{"compound": "Cd2Fe3O8", "space_group": "#5", "method": "r2SCAN+U", "minimum Fe–O interatomic distance [angstrom]": 1.82, "minimum Cd–O interatomic distance [angstrom]": 2.21}
{"compound": "La3PdCu2In3", "space_group": "P-62m", "method": "r²SCAN", "zz component of the La electric-field-gradient tensor in its principal axis system [×10²¹ V/m²]": 6.02, "La quadrupolar asymmetry parameter ηQ": 0.20, "modulus of the lanthanum nuclear quadrupole coupling e²Qq/h [MHz]": 30.0, "La NQR frequency ν_NQR (highest line) [MHz]": 6.40, "zz component of the Pd electric-field-gradient tensor in its principal axis system [×10²¹ V/m²]": 2.07, "Pd quadrupolar asymmetry parameter ηQ": 0.00}